Simulation summary

| Compound | Space group | System | Functional | Remark | Result |
|---|---|---|---|---|---|
| MoN4TaW2 | Pmm2 | - | r²SCAN | - | density of states within about 0.2 eV of the Fermi level 0.417 states/eV per atom |
| Ag5Sn | P-62m | -1% biaxial strain in the (0001) plane | r²SCAN | - | density of states within about 0.2 eV of the Fermi level 0.302 states/eV per atom; energy relative to the unstrained cell 1.953 meV/atom; mean in-plane stress, positive in tension -1.879 GPa |
| CaLaSe2 | P4/mmm | - | M06-SX | - | density of states within about 0.2 eV of the Fermi level 0.230 states/eV per atom; mean Fermi velocity 10.72 10⁵ m/s |
| Ti6N | P-31m | +0.5% biaxial strain in the (0001) plane | WC | - | density of states within about 0.2 eV of the Fermi level 0.907 states/eV per atom |
| CoMo4Nb | Cmm2 | +0.8% biaxial strain in the (001) plane | MS0 | - | density of states within about 0.2 eV of the Fermi level 0.689 states/eV per atom |
| Pd2RhIn3 | P-3m1 | - | r²SCAN | - | density of states within about 0.2 eV of the Fermi level 0.442 states/eV per atom |
| ZrTi2Se6 | P-3m1 | -1.2% uniaxial strain along [1-100] | LAK | - | density of states within about 0.2 eV of the Fermi level 0.112 states/eV per atom |
| S4Te2Zr3 | P-3m1 | - | r²SCAN+rVV10 | - | density of states within about 0.2 eV of the Fermi level 0.208 states/eV per atom |
| S6TaTiV | P3m1 | - | LDA | - | density of states within about 0.2 eV of the Fermi level 0.491 states/eV per atom; spin polarisation near the Fermi level 5.72 %; largest spin moment on one atom 0.731 μB |
| As2B4InN3 | R3m | - | GGA-PBEsol | - | density of states within about 0.2 eV of the Fermi level 0.101 states/eV per atom |
| Se3Si2 | R-3m | on the lattice of Ge2Se3 | rVV10 | - | density of states within about 0.2 eV of the Fermi level 0.340 states/eV per atom |
| CuO | P42/mmc | -2.4% uniaxial strain along [100] | rSCAN | - | density of states within about 0.2 eV of the Fermi level 0.556 states/eV per atom; mean Fermi velocity 2.947 10⁵ m/s |
| Au2InSbSn2 | P-4m2 | - | GGA-PBEsol | - | density of states within about 0.2 eV of the Fermi level 0.420 states/eV per atom; Drude plasma energy (mean over directions) 6.089 eV; Drude plasma energy (in the basal plane) 5.853 eV; Drude plasma energy (along c) 6.535 eV; resistivity times mean free path, ρλ (mean over directions) 13.15 10⁻¹⁶ Ω m²; resistivity times mean free path, ρλ (in the basal plane) 13.83 10⁻¹⁶ Ω m² |
| CHf2N | Pmma | - | rev-vdW-DF2 | - | density of states within about 0.2 eV of the Fermi level 0.366 states/eV per atom |
| Pd3ScZn2 | P4/mmm | - | GGA-PBEsol | - | density of states within about 0.2 eV of the Fermi level 0.307 states/eV per atom; Drude plasma energy (mean over directions) 5.097 eV; Drude plasma energy (in the basal plane) 5.895 eV; resistivity times mean free path, ρλ (mean over directions) 14.31 10⁻¹⁶ Ω m²; resistivity times mean free path, ρλ (in the basal plane) 11.04 10⁻¹⁶ Ω m² |
| Sr2Rh2GeSi | P4mm | - | r²SCAN | - | density of states within about 0.2 eV of the Fermi level 0.494 states/eV per atom; Drude plasma energy (mean over directions) 3.395 eV; Drude plasma energy (in the basal plane) 3.183 eV; Drude plasma energy (along c) 3.782 eV; resistivity times mean free path, ρλ (mean over directions) 21.68 10⁻¹⁶ Ω m²; resistivity times mean free path, ρλ (in the basal plane) 23.93 10⁻¹⁶ Ω m² |
| LaNiO3 | Imma | - | r²SCAN-L | - | density of states within about 0.2 eV of the Fermi level 0.307 states/eV per atom |
| Ag4Al3 | Immm | -2% biaxial strain in the (001) plane | BEEF-vdW | - | density of states within about 0.2 eV of the Fermi level 0.272 states/eV per atom; energy relative to the unstrained cell 5.470 meV/atom; mean in-plane stress, positive in tension -2.556 GPa |
| MoSiTa2 | P42/mmc | - | r²SCAN | - | density of states within about 0.2 eV of the Fermi level 0.437 states/eV per atom |
| AlAsBSb | Pmm2 | +1.5% uniaxial strain along [001] | LDA | - | density of states within about 0.2 eV of the Fermi level 0.055 states/eV per atom |
| beta-BW | Cmcm | +2.4% uniaxial strain along [010], other dimensions held | HSE | - | density of states within about 0.2 eV of the Fermi level 0.344 states/eV per atom; mean Fermi velocity 7.544 10⁵ m/s; energy relative to the unstrained cell 9.900 meV/atom; uniaxial stress, positive in tension 12.40 GPa |
| PtTe2 | P-3m1 | +0.5% uniaxial strain along [11-20] | optB86b-vdW | - | density of states within about 0.2 eV of the Fermi level 0.429 states/eV per atom; mean Fermi velocity 5.672 10⁵ m/s; energy relative to the unstrained cell 0.173 meV/atom; uniaxial stress, positive in tension 0.536 GPa |
| HfInPt2 | P4/mmm | - | r²SCAN | - | density of states within about 0.2 eV of the Fermi level 0.437 states/eV per atom; mean Fermi velocity 5.856 10⁵ m/s; Drude plasma energy (mean over directions) 5.001 eV; Drude plasma energy (in the basal plane) 5.157 eV; Drude plasma energy (along c) 4.673 eV; resistivity times mean free path, ρλ (mean over directions) 13.04 10⁻¹⁶ Ω m² |
| GePtZr | P-62m | - | LDA | - | density of states within about 0.2 eV of the Fermi level 0.424 states/eV per atom |
| AgInSe2 | R-3m | +1.5% biaxial strain in the (11-20) plane, other dimensions held | r²SCAN+D4 | - | density of states within about 0.2 eV of the Fermi level 0.200 states/eV per atom; mean Fermi velocity 3.324 10⁵ m/s; energy relative to the unstrained cell 4.589 meV/atom; mean in-plane stress, positive in tension 2.096 GPa |
| HfZrS3Te | P3m1 | - | LDA | - | density of states within about 0.2 eV of the Fermi level 0.240 states/eV per atom |
| AgHfPdSi2 | I-4m2 | - | WC | - | density of states within about 0.2 eV of the Fermi level 0.299 states/eV per atom |
| Ta3N2 | R-3c | - | r²SCAN | - | density of states within about 0.2 eV of the Fermi level 0.428 states/eV per atom |
| HfLuN | P-6m2 | - | rMS-RPBEl | - | density of states within about 0.2 eV of the Fermi level 0.376 states/eV per atom |
| CMgNiRh2 | P4/mmm | - | SCAN+rVV10 | - | density of states within about 0.2 eV of the Fermi level 0.251 states/eV per atom |
| Al2AsIn2N3 | Pmm2 | on the lattice of Ga2Al2N3As | LAK | - | density of states within about 0.2 eV of the Fermi level 0.066 states/eV per atom |
| In2OY4 | I4/mmm | - | WC | doubtful: the average over energy may be far from the value at the Fermi level itself, and can even change the other way | density of states within about 0.2 eV of the Fermi level 0.503 states/eV per atom |